DFT results

NbSbTe4 [Cmc21] was studied in r²SCAN+rVV10, where its partial DOS of Nb 4d states at E_F per eV and Nb atom equals 0.38, its partial DOS of Sb 5s states at E_F per eV and Sb atom equals 0.074, its partial DOS of Sb 5p states at E_F per eV and Sb atom equals 0.14, its partial DOS of Te 5s states at E_F per eV and Te atom equals 0.006 and its partial DOS of Te 5p states at E_F per eV and Te atom equals 0.16. Within r²SCAN+rVV10, orthorhombic AgSb₅ [Cmmm, orthorhombic] is found to have a heat of formation of 0.10 eV per atom.